DFT results

Crystal, Space group, Functional, Bulk elastic modulus [GPa]
MgBi₂O₆, "P-42₁m, No. 113", SevenNet-0 (machine-learned potential), 110
TiMo₂, "P6₃/mmc, No. 194", GGA-PBEsol, 208
Cu₂HgSiSe₄, "I-42m, No. 121", GGA-PBEsol, 69
MnFe2PdCo2, P4mm, MACE-MPA-0 (machine-learned potential), 174
NaAg₃C₄N₄S₄, "P1, No. 1", PET-OMAD-S (machine-learned potential), 21
Rb₃KMg₂Pb₂, "Pm, No. 6", PET-OMAD-S (machine-learned potential), 10
Cd₂SiGeP₃Sb, "P1, No. 1", PET-MAD-S 1.6+D3(BJ) (machine-learned potential), 68
Li₂MoF₆ (lithium hexafluoromolybdate(IV)), "P312, No. 149", MACE-MPA-0 (machine-learned potential), 30